Calculated properties

CdI2, sheet, +1% biaxial strain in its plane by vdW-DF2 => electron affinity 4.55 eV
MgSiO3 (space group R3c) by r2SCAN => directional harmonic mean hole mass ⟨1/mh*⟩⁻¹ 1.797 m₀
Al5Ga3Te4Se4, two-dimensional (2D) nanosheet, biaxially strained in plane by -0.8% by PBE (remark: doubtful) => electron affinity 3.71 eV
TaMoTe4 (space group P-3m1) by rev-vdW-DF2 (remark: doubtful) => electronic DOS in a window of about ±0.4 eV centered on the Fermi energy 0.434 states/eV per atom
Ga2Al3P2As3 (space group Imm2), ε_biax = -1% in the (100) plane by HSE06@PBE => computed energy gap 2.01 eV
Al4As3PO16 (space group I-4), -3% uniaxial strain parallel to [001] by PBE => atomic volume 16.6 Å³ per atom
GeS, two-dimensional (2D) nanosheet, using the GeSe cell parameters by PBEsol => conduction-band effective mass 0.28 m₀
Ta2V3CN4 (space group P3m1), ε_biax = +2.4% in the (10-10) plane by PBEsol => electronic DOS in a window of about ±0.2 eV centered on the Fermi energy 0.401 states/eV per atom
InGaSeTe (space group Fmmm), +3.6% uniaxial strain parallel to [100] by PBE => lattice parameter a 6.880 Å, b 11.68 Å, unit-cell edge length c 11.87 Å, density ρ 5.445 g/cm3, mean nearest-neighbour (NN) spacing 2.774 Å, shortest Ga–neighbor distance in the first coordination shell 2.480 Å
Ge2SSe, two-dimensional (2D) nanosheet, +2% uniaxial strain along the shortest lattice vector by PBEsol => electron affinity 3.48 eV
In2Ga3AlN6 (space group Cm) by GFN1-xTB (tight binding) => shear modulus (VRH average) 41.65 GPa, isotropic Young's modulus in the Voigt–Reuss–Hill (VRH) scheme 108.3 GPa, ν_VRH 0.300, Vickers hardness (empirical model) 6.289 GPa, vL (polycrystal) 5.210 km s⁻¹, shear sound speed (polycrystalline) 2.783 km s⁻¹
Li6CTe (space group P-6m2) by PET-OMat-S (machine-learned potential) => ΔEf -0.13 eV/atom
Ba2Hf2Se3Te3 (space group P-6m2), at 4 GPa by PBE => lattice parameter a 7.319 Å, unit-cell edge length c 6.316 Å, density ρ 7.091 g/cm3, mean nearest-neighbour (NN) spacing 2.910 Å, shortest Hf–neighbor distance in the first coordination shell 2.659 Å, longest Hf bond length in the first coordination shell 3.295 Å
Ti2Nb2VN5 (space group I4mm), ε_biax = -1% in the (100) plane by BLYP => atomic volume 10.3 Å³ per atom
Mn3Zn (space group I4/mmm) by r2SCAN => electronic DOS in a window of about ±0.2 eV centered on the Fermi energy 0.735 states/eV per atom, mean Fermi velocity ⟨vF⟩ 3.576 10⁵ m/s, DOS spin polarization near EF -51.97 %, max. atomic spin moment ms 3.291 Bohr magnetons
CsReN2F2 (space group C2/c), +2% uniaxial strain parallel to [100] by vdW-DF-cx => computed energy gap 1.09 eV